Calculated properties

According to r2SCAN, VC in Fm3̄m, cubic (in tension along [100], other stresses relaxed) (remark: past the first instability in r2SCAN) has a shortest V-C distance (among the unstrained crystal's neighbours, at the highest stress) of 2.02 Å and a longest V-C distance (among the unstrained crystal's neighbours, at the highest stress) of 2.43 Å.